Simulation summary

We ran TASK on Al2PAs (I-42d) (remark: doubtful) and found that its mean electron effective mass is 0.31 electron masses. When tetragonal Mg$_2$Zn$_2$SeTe$_3$ (P$\bar{4}$m2) is calculated with DFT-PBEsol (remark: without LO-TO splitting), the highest zone-center phonon frequency is 309 cm⁻¹. When rhombohedral Cd$_3$Hg$_2$STe$_4$ (R3m) is calculated with DFT-r2SCAN (remark: without LO-TO splitting), the highest zone-center phonon frequency is 245 cm⁻¹. We ran SOGGA on BaCuIn3 (Pm-3m) and found that its volume is 26.6 Å³ per atom. When TiW6Ga (Amm2) is calculated with rMS-RPBEl (remark: doubtful: it includes the strain energy of another functional's geometry), the formation energy is 0.02 eV per atom. When orthorhombic K$_2$NaLiSSe (Pmm2) (-1% biaxial strain in the (100) plane) is calculated with PET-MAD-S 1.6+D3(BJ) (machine-learned potential), the volume is 24.1 Å³ per atom. When YbHgSn (P63mc) is calculated with optB86b-vdW (remark: doubtful), the density of states within about 0.2 eV of the Fermi level is 0.178 states/eV per atom. When orthorhombic K$_2$NaIBr$_2$ (Immm) is calculated with vdW-DF, the volume is 37.0 Å³ per atom.